Computed values

Ba4TiP4 (space group P-43n, #218) / r2SCAN+rVV10 / average net Bader charge per Ba atom: 1.34 e / average net Bader charge per Ti atom: 1.49 e / average net Bader charge per P atom: -1.72 e
NiP2O7 (space group P-1, #2) / r2SCAN+U / average net Bader charge per Ni atom: 1.70 e / average net Bader charge per P atom: 3.87 e / average net Bader charge per O atom: -1.35 e
(NH4)2Fe(SO4)2·6H2O (space group P21/c, #14) / r2SCAN+U+rVV10 / ΔE_f: -1.12 eV/atom [experiment: formation enthalpy = -3922 kJ/mol for Fe(NH4)2(SO4)2(H2O)6 (monoclinic)]
Na3MgIn3Cl8 (space group R-3m) / r2SCAN+rVV10 / effective mass of holes in the a–b plane: 4.3 m_0 / m_h* (∥ c): 0.53 m_0
Sr2YPt4Ga3 (space group P-4m2) / DFT (r2SCAN) / distance between the nearest platinum and gallium atoms: 2.54 Å / distance between the nearest yttrium and platinum atoms: 2.78 Å / distance between the nearest strontium and gallium atoms: 3.33 Å
Pd5Pb3 (space group C2/c, #15) / DFT (r2SCAN) / distance between the nearest palladium and lead atoms: 2.74 Å
Pt4GaSb (space group P4/mmm) / DFT (r2SCAN) / absorption cross section per unit volume of a small sphere in water from 400 to 700 nm: 19 μm²/μm³ / absorption cross section per unit volume of a small sphere in water from 700 to 1350 nm: 5.5 μm²/μm³
γ′-TiCo3 / DFT (r2SCAN) / C11: 223 GPa / C12: 190 GPa / C44: 141 GPa